Computed values

Compound & System & Method & Remark & C 1s binding energy (referenced to the vacuum level of the adsorbate-free surface, calibrated to one measured line) [eV] \\
\hline
monoclinic HfO₂(-111) hydroxylated to 2.3 bridged and 2.3 terminal OH groups/nm² & C atom (bonded to 3 H and Al, and to Hf of the surface) of intact adsorbed AlMe2(OiPr), areal coverage of 0.76 per square nanometer & PBEsol ΔSCF on r²SCAN+rVV10 geometries & its lab check passed, but had no case like this & 288.20 \\